Calculated properties

YbPb in P4/mmm, neutral Pb vacancy, 32-atom cell, Pb-rich | SevenNet-l3i5 (machine-learned potential) | E_form: 1.27 eV
Co₁₂MoNb₂Ta in I4mm, neutral Ta antisite on the Co site (Ta_Co) (site 1 of 4), 32-atom host supercell, chemical potentials taken from the elemental phases | r2SCAN meta-GGA | E_form: 1.08 eV